| crystal | space group | system | method | remark | surface energy [J/m2] |
|---|---|---|---|---|---|
| η-MgZn2 | P63/mmc | (0001) surface | r²SCAN | - | 1.0 |
| Cu2GeO3 | Cc, monoclinic | (010) face | r²SCAN | - | 0.1 |
| half-Heusler LiMgBi | F-43m, cubic | (110) face | r²SCAN | - | 0.5 |
| Co2SiO4 (cobalt orthosilicate) | Imma, orthorhombic | (010) face | r²SCAN | - | 1.4 |
| Ga2S3 | P-3m1 | (11-23) surface | r2SCAN+rVV10 | perhaps lowered by a distortion | 0.3 |
| WC-type niobium nitride | P-6m2, hexagonal | (10-10) face | r²SCAN | - | 2.9 |
| ordered ZnSiSb1.9375As0.0625 | C2, monoclinic | (30-1) face | r²SCAN | may be polar | 0.7 |
| LaTiBi3 | Pbcm, orthorhombic | (110) face | r2SCAN+rVV10 | - | 0.8 |